- Na3Bi (space group P-3c1), (0001) surface, 14.4 Å film: DFT-PBEsol work function 2.81 eV
- monoclinic InSnI3 (001) (space group #12), t_film = 11.6 Å: hybrid DFT (HSE06) ionization potential 5.82 eV